| compound | space group | theory | static relative permittivity |
|---|---|---|---|
| CaLaAl3O7 | #4 | DFT-r2SCAN | 11.8 |
| Ca2Mg2As3 | C2/m | DFT-r2SCAN | 16.5 |
| HfTi2Pt4Sb4 | #121 | DFT-r2SCAN | 20.7 |
| Ca2ZnBiSb | #36 | r2SCAN and r2SCAN+rVV10 | 21.8 |
| Ba3LaRhO6 | #167 | DFT-r2SCAN | 17.2 |
| Ti(AsO4)F | #15 | DFT-r2SCAN | 19.0 |
| K3PS4 | Pnma | r2SCAN and r2SCAN+rVV10 | 7.2 |
| TbFe3(BO3)4 | #155 | r2SCAN+U and HSE06 | 15.4 |
| BaAl4O7 | #31 | DFT-r2SCAN | 10.6 |
| La2ScVO6 | #14 | r2SCAN+U and HSE06 | 26.0 |
| BiFe2InO6 | #146 | r2SCAN+U and HSE06 | 27.4 |
| Y3GeO7 | #20 | r2SCAN and HSE06 | 17.9 |